Q: What does r²SCAN+rVV10 give for a free-standing (001) slab of polar orthorhombic (Pca21) HfO<sub>2</sub> with 6 cation layers (pristine surfaces, polar along [001], lateral lattice parameters relaxed, initial cell areas, faces identified by the initial polarization) (remark: not checked against measurements; the film left that phase as it relaxed, and what it became depends on the search)?
A: The ⟨M–O⟩ bond length of 2-coordinated O at the negative polar (P⁻) termination is 1.99 Å, the average Bader charge of 2-fold cation-coordinated oxygen at the negatively polarized surface is -1.25 e, the ⟨M–O⟩ bond length of 3-coordinated O at the negative polar (P⁻) termination is 2.06 Å, the average Bader charge of 3-fold cation-coordinated oxygen at the negatively polarized surface is -1.30 e, the ⟨M–O⟩ bond length of 4-coordinated O at the negative polar (P⁻) termination is 2.21 Å and the average Bader charge of 4-fold cation-coordinated oxygen at the negatively polarized surface is -1.37 e.